First-principles data

We ran r²SCAN on HSE06 geometries on Ga on Si's site next to Sn on Si's site in diamond cubic Si (Fd-3m) (charge 0, spin 1/2, about C3v symmetry, nucleus: Si with 4 Si at 2.35 to 2.36 Å, 5.94 Å from the atom with the most spin, mean of 3 alike) (remark: probably depends on the cell's size; the isotropic part lacks core polarization) and found that its isotropic ²⁹Si hyperfine parameter A_iso is -4.08 MHz and its ²⁹Si anisotropic hyperfine parameter b (with A∥ = a + 2b) is -1.68 MHz.
We ran r²SCAN on HSE06 geometries on the Mg-vacancy pair (Mg_Si–v_C) in 4H-SiC (4H polytype, charge -1, spin 1/2, on the hexagonal site of C and the quasi-cubic site of Si, about Cs symmetry, nucleus: Si with 3 C at 1.88 Å, with the most spin) (remark: the isotropic part lacks core polarization) and found that its isotropic ²⁹Si hyperfine parameter A_iso is -383 MHz and its ²⁹Si anisotropic hyperfine parameter b (with A∥ = a + 2b) is -50.3 MHz.
We ran HSE06 hybrid DFT on the Si-H pair (Si_N–Hᵢ) in β-Si₃N₄ (charge +1, spin 1/2, on the N site with 3 Si at a mean 1.74 Å, about Cs symmetry, nucleus: Si with 1 H at 1.47 Å and 3 Si at 2.19 to 2.36 Å, part of the defect and with the most spin) (remark: this charge is never the stable one; the isotropic part lacks core polarization) and found that its isotropic ²⁹Si hyperfine parameter A_iso is -273 MHz and its ²⁹Si anisotropic hyperfine parameter b (with A∥ = a + 2b) is -58.0 MHz.